Computed values

CaMg2Bi2 (No. 164) by PBEsol -> Debye temperature (elastic) 219.2 K
Ga4As3Sb (No. 121) by PBEsol -> Debye temperature (elastic) 309.3 K
L10 NbIr by optB86b-vdW -> Debye temperature (elastic) 366.5 K
WGeV (No. 107) by PBEsol -> Debye temperature (elastic) 375.0 K
GaAlP2 (No. 115) by PBEsol -> Debye temperature (elastic) 471.7 K
Mg2Si (Fm-3m), -0.8% biaxial strain in the (001) plane by PBEsol -> Debye temperature (elastic) 579.1 K [expt.: unstrained Mg2Si (Fm-3m): Debye temperature 398 K]
Sc2InAlN4 (No. 160) by PBEsol -> Debye temperature (elastic) 738.4 K
GaAl2N3 (P3m1) by PBEsol -> Debye temperature (elastic) 776.2 K
stishovite (silica) (No. 136), pressurized to 16 GPa by LDA -> Debye temperature (elastic) 1221 K [expt.: SiO2 (stishovite, P42/mnm) at ambient pressure: Debye temperature 1217 K (from elastic constants, from room-temperature mean sound velocity)]
ZrWN (No. 156) by r²SCAN -> Debye temperature (elastic) 449.3 K
ScInN2 (R-3m) by r²SCAN -> Debye temperature (elastic) 610.7 K
BeZn2S3 (No. 156) by PBEsol -> Debye temperature (elastic) 420.0 K